Calculated properties

With PBE0-D3(BJ)//ωB97X-D3(BJ), we obtain for the gas-phase dissociative electron attachment e⁻ + InH2(NHMe) → InH(NHMe) + H⁻ (remark: not checked against measurements) an Eth (thermochemical, 0 K) of 2.35 eV.
Calculations on F⁺ fragment ion production via e⁻ + C₂H₅F → C₂H₅ + F⁺ + 2e⁻ in the gas phase (parent molecule: fluoroethane) with r2SCAN-D4//ωB97X-D3(BJ) yield an Eth (thermochemical, 0 K) of 22.15 eV.
With PBE0-D3(BJ)//ωB97X-D3(BJ), we obtain for the gas-phase dissociative electron attachment e⁻ + HfCl(OMe)2 → Hf(OMe)2 + Cl⁻ (remark: not checked against measurements) an Eth (thermochemical, 0 K) of 1.70 eV.
With CCSD(T)//ωB97X-D3(BJ), we obtain for TiO⁺ formation from gas-phase Ti(O)H (e⁻ + Ti(O)H → TiO⁺ + H + 2e⁻) (remark: not checked against measurements; some of this molecule's thresholds have a large triples correction) an Eth (thermochemical, 0 K) of 9.39 eV.
With r2SCAN-D4//ωB97X-D3(BJ), we obtain for the gas-phase dissociative ionization e⁻ + Et2S2 → CH3CH2S⁺ (rearranged) + CH3CH2S + 2 e⁻ (parent molecule: diethyl disulfide) (remark: not checked against measurements) an Eth (thermochemical, 0 K) of 9.84 eV.
Calculations on the gas-phase dissociative ionization e⁻ + Ag(allyl) → Ag⁺ + allyl + 2 e⁻ with ωB97M-V//ωB97X-D3(BJ) (remark: not checked against measurements; unsure, as CCSD(T) disagrees) yield an Eth (thermochemical, 0 K) of 8.52 eV.
Calculations on electron-impact ion-pair formation from gas-phase SnOBr giving SnBr⁺ and O⁻ with ωB97M-V//ωB97X-D3(BJ) (remark: not checked against measurements) yield an Eth (thermochemical, 0 K) of 8.98 eV.
With r2SCAN-D4//ωB97X-D3(BJ), we obtain for the gas-phase dissociative electron attachment e⁻ + Al(SH)3 → Al(SH)2⁻ + SH (remark: not checked against measurements) an Eth (thermochemical, 0 K) of 2.03 eV.
With r2SCAN-D4//ωB97X-D3(BJ), we obtain for the gas-phase dissociative ionization e⁻ + AlH2(OiPr) → AlH(OiPr)⁺ + H + 2 e⁻ (remark: not checked against measurements) an Eth (thermochemical, 0 K) of 10.23 eV.
Calculations on the gas-phase dissociative electron attachment e⁻ + EtCOMe → CH3CH2C(O)CH2⁻ + H (parent molecule: 2-butanone) with B2GP-PLYP-D3(BJ)//ωB97X-D3(BJ) (remark: not checked against measurements) yield an Eth (thermochemical, 0 K) of 2.30 eV.
Calculations on the loss of Br⁻ from SeBr₃ on gas-phase electron attachment to leave neutral SeBr₂ with ωB97M-V//ωB97X-D3(BJ) (remark: not checked against measurements) yield an Eth (thermochemical, 0 K) of -2.69 eV.
Calculations on the gas-phase electron-impact dissociative ionization W(CO)₅(NH₃) + e⁻ → CO⁺ + W(CO)₄(NH₃) + 2e⁻ with B2GP-PLYP-D3(BJ)//ωB97X-D3(BJ) (remark: not checked against measurements) yield an Eth (thermochemical, 0 K) of 15.91 eV.